Simulation summary

Within PBEsol, PbNiNa$_{2}$O$_{4}$ in P2/m is found to have a bulk modulus of 98 GPa.

A neutral Zn monovacancy (V$_{Zn}$) in Zn$_{2}$Ni$_{9}$Sb in P4/mmm (relative to the pure elements, supercell of 48 atoms) was studied in PBEsol, where its formation energy equals 2.6 eV.

Zn substituting for Ag in Fe2AgS3 in Cmce (1 in 4) was studied in PBEsol+DMFT, where its largest lasting moment of a d shell in the paramagnet equals 1.153 μB and its largest instantaneous moment of a d shell equals 2.116 μB.

Te at the S position (Te$_{S}$) in GaAg$_{2}$CaS$_{4}$ in I$\bar{4}$2m (1 out of 16) was studied in r2SCAN, where its density of states within about 0.4 eV of the Fermi level equals 0.218 states/eV per atom.

ordered Cd$_{0.2}$Mg$_{0.2}$Zn$_{0.6}$O in P1 was studied in HSE06, where its onset of strong absorption (10 per μm) equals 3.088 eV, its reflectance at 589 nm equals 11.54 %, its refractive index at 589 nm equals 2.029, its extinction coefficient at 589 nm equals 0.000, its refractive index at 193 nm equals 1.874 and its extinction coefficient at 193 nm equals 0.394.

A neutral Hf antisite on the Ba site (Hf$_{Ba}$) (6-fold site) in HfBa$_{2}$S$_{4}$ in P2$_{1}$/m (cell size N$_{atoms}$ = 28) was studied in PBEsol0, where its computed widest gap near the Fermi level equals 2.408 eV, its net spin moment of the cell equals 2 μB and its largest spin moment on one atom equals 0.791 μB.

A neutral K monovacancy (V$_{K}$) (site 1 of 2) in SnCaK$_{2}$O$_{4}$ in P2/m (cell size N$_{atoms}$ = 32) was studied in r2SCAN+D3(BJ)-ATM, where its net spin moment of the cell equals 1 μB and its largest spin moment on one atom equals 0.118 μB.

Within PBEsol, ScYAsTe in R3m is found to have an elastic constant C13 of 51.15 GPa, an elastic constant C33 of 144.4 GPa, an elastic constant C44 of 63.31 GPa, a Poisson's ratio (Hill average) of 0.237, a longitudinal speed of sound in a polycrystal of 4.958 km/s and a transverse speed of sound in a polycrystal of 2.909 km/s.

Within r2SCAN+rVV10, a neutral Mn vacancy in Mn2GeI6 in P-31m (27-atom cell, from the pure elements) (remark: not the ground state) is found to have a formation energy of 3.0 eV.

Within r2SCAN+SOC, the (100) surface of VMo8 in I4/mmm (9.3 Å film) is found to have a density of states within about 0.2 eV of the Fermi level of 0.843 states/eV per atom.

Within HSE06, Au substituting for Pd (site 2 of 2) in NaPd3Ge2 in Imma (1 in 18) is found to have a substitution energy of 1.2 eV.

In at the Tl position (In$_{Tl}$) in TlHf$_{2}$C MAX phase (1 out of 8) was studied in rMS-RPBEl (remark: doubtful: it includes the strain energy of another functional's geometry), where its substitution energy equals -0.3 eV.

InZn$_{6}$SrBa in P3m1 was studied in HSE06, where its density of states within about 0.4 eV of the Fermi level equals 0.421 states/eV per atom.

A neutral Cl monovacancy (V$_{Cl}$) in TiTl$_{2}$FCl$_{4}$ in P4/mmm (cell size N$_{atoms}$ = 32) was studied in r2SCAN, where its net spin moment of the cell equals 5 μB and its largest spin moment on one atom equals 1.015 μB.

Within r2SCAN+SOC, Ge at the As position (Ge$_{As}$) in Ru$_{2}$Sr$_{2}$As$_{2}$N in C2/m (1 out of 8) (remark: doubtful: it includes the strain energy of another functional's geometry) is found to have a substitution energy of 0.6 eV.

Within r2SCAN+SOC, Ir substituting for Rh (9-fold site) in ZrRhSn in P-62c (1 in 12) is found to have a density of states within about 0.4 eV of the Fermi level of 0.357 states/eV per atom.